| compound | system | method | remark | depth of the projectile at t = 0.8 fs [Å] | depth of the projectile at t = 4.7 fs [Å] | depth of the projectile at t = 8.7 fs [Å] | depth of the projectile at t = 13 fs [Å] | depth of the projectile at t = 15 fs [Å] | depth of the projectile at t = 20 fs [Å] |
|---|---|---|---|---|---|---|---|---|---|
| graphite(0001) surface | one impact of a neutral 56 eV Ar atom, perpendicular incidence, nominal impact point 0.1 Å from the midpoint of the top layer's widest interatomic gap, incidence axis 1.32 and 1.36 Å from C atoms in that layer, T<sub>s</sub> = 0 K, depth zero at the host's topmost atom and increasing into the bulk | r²SCAN molecular dynamics | one trajectory, not a mean | -3.17 | -2.52 | -1.87 | -1.23 | -0.98 | -0.49 |